Simulation summary

| Formula | Space group | Theory | Remark | Result |
|---|---|---|---|---|
| Ti2FeIr2AuAl2 | P-4m2 | r2SCAN | metallic, and in good metals electrons carry most of the heat | ratio of bulk to shear moduli (K/G) 3.15; longitudinal sound velocity 4.95 km s⁻¹; transverse elastic wave velocity vt 2.34 km s⁻¹; mean acoustic wave velocity 2.63 km s⁻¹; Debye characteristic temperature 322 K; minimum lattice thermal conductivity 0.90 W/(m K) |
| LuO6Ra2Sb | #225 | r2SCAN | - | per-atom electron population of the occupied Sb(5p) states 1.1; occupied Sb 5p band centre relative to the VBM -4.06 eV; per-atom electron population of the occupied O(2p) states 5.2; occupied O 2p band centre relative to the VBM -1.60 eV |
| LaAlS3 | Pna21 | r2SCAN shifted to the HSE06 gap | - | direct-transition absorption onset at α = 1 × 10⁴ cm⁻¹ 3.79 eV; calculated onset–gap separation (E_onset − E_gap) 0.35 eV; direct-transition absorption onset at α = 10 × 10⁴ cm⁻¹ 4.10 eV; direct optical absorption coefficient α at λ = 589 nm 0.00 per μm; ideal solar cell efficiency for a 0.5 μm thick absorber with direct absorption only 0.6 % |
| C4H14I6N2Pb | #14 | r2SCAN | - | r2SCAN band gap without spin-orbit coupling 2.53 eV |
| Br4PbSn | #12 | r2SCAN+rVV10 | - | volume per atom 34 Å³/atom |
| B6CaCo2 | #71 | r2SCAN | - | plasma energy 1.78 eV; root-mean-square Fermi velocity 2.42 ×10⁵ m/s; ρλ 42.2 ×10⁻¹⁶ Ω m²; min. plasma freq. 1.42 eV; maximum Drude plasma frequency 2.09 eV; figure of merit ρλ along the optimal transport axis 35.0 ×10⁻¹⁶ Ω m² |
| Nd2SnS5 | Pbam | r2SCAN | - | energy offset between the first and second valence bands 0.15 eV |
| InNi2Y6 | #71 | r2SCAN | - | hyperbolic bandwidth 0.00 eV; absorptive part ε2 of the interband dielectric function averaged from 800 to 2500 nm 37 |
| Ca2Sr5 | #12 | r2SCAN | - | dNN(Sr–Sr) 4.14 angstrom; dNN(Ca–Ca) 4.15 angstrom |
| Hf2NiRh | P21/m | r2SCAN | - | Bader partial charge averaged over Hf sites 1.56 e; Bader partial charge averaged over Ni sites -1.28 e; Bader partial charge averaged over Rh sites -1.83 e |
| RhPd3 | I4/mmm | r2SCAN | - | per-atom electron population of the occupied Rh(4d) states 8.1; normalized first moment of the occupied Rh 4d projected density of states about EF -2.44 eV; per-atom electron population of the occupied Pd(4d) states 9.2; normalized first moment of the occupied Pd 4d projected density of states about EF -2.82 eV |
| Pd8AuBi2 | Imm2 | r2SCAN | - | volume per atom 17 Å³/atom |
| In11Mg | #123 | r2SCAN | elastically unstable | elastic modulus c11 50.3 GPa; elastic modulus c12 40.7 GPa; elastic modulus c13 41.0 GPa; elastic modulus c33 44.5 GPa; elastic modulus c44 -1.9 GPa; elastic modulus c66 16.6 GPa |
| Ni2RhSr | #59 | r2SCAN | - | N(EF) 0.98 per eV per atom |
| AsCsMgO4 | #148 | r2SCAN | - | per-atom electron population of the occupied O(2p) states 5.2; occupied O 2p band centre relative to the VBM -1.80 eV |
| GdDyCu2O2S2 | P4mm | r2SCAN shifted to the HSE06 gap | - | index of refraction at 589 nm for light polarized perpendicular to the c-axis 2.69; refractive index along the c axis at 589 nm 2.55 |